DFT results

At the RPBE//rev-vdW-DF2 level, the reaction RhH(PF3)4(g) + Al(N(CH3)2)3(g) → RhAl(s) + HN(CH3)2(g) + 4 PF3(g) + 2 CH3NCH2(g) + H2(g) (remark: this method missed its lab check, putting depositions too far uphill) shows an electronic energy change of the reaction, ΔE of 1.79 eV, a reaction free energy at 200 °C with each gas at 1 bar of -3.15 eV, a reaction free energy at 300 °C with each gas at 1 bar of -4.06 eV and a reaction free energy at 400 °C with each gas at 1 bar of -4.96 eV.

At the RPBE//rev-vdW-DF2 level, the conversion of gaseous Pt(CH3)2(CO)2 + H2 into solid Pt and gaseous 2 CO + 2 CH4 (remark: this method missed its lab check, putting depositions too far uphill) shows an electronic energy change of the reaction, ΔE of -0.70 eV, a reaction free energy at 200 °C with each gas at 1 bar of -1.84 eV, a reaction free energy at 300 °C with each gas at 1 bar of -2.09 eV and a reaction free energy at 400 °C with each gas at 1 bar of -2.32 eV.

According to RPBE//rev-vdW-DF2, the reaction Hf(CH3O)(MeCp)2(CH3)(g) + SiH3CH3(g) → HfSi(s) + 2 cyclo[C(CH2)CHCHCHCH](g) + HCHO(g) + 2 H2(g) + 2 CH4(g) (remark: this method missed its lab check, putting depositions too far uphill) has an electronic energy change of the reaction, ΔE of 3.67 eV, a reaction free energy at 200 °C with each gas at 1 bar of 0.07 eV, a reaction free energy at 300 °C with each gas at 1 bar of -0.59 eV and a reaction free energy at 400 °C with each gas at 1 bar of -1.24 eV.

At the rev-vdW-DF2 level, the reaction W(C6H6)2(g) + 12 O3(g) → W(s) + C6H6(g) + 6 CO2(g) + 3 H2(g) + 12 O2(g) (remark: this method missed its lab check, putting depositions too far uphill) shows an electronic energy change of the reaction, ΔE of -41.81 eV, a reaction free energy at 200 °C with each gas at 1 bar of -48.07 eV, a reaction free energy at 300 °C with each gas at 1 bar of -49.32 eV and a reaction free energy at 400 °C with each gas at 1 bar of -50.55 eV.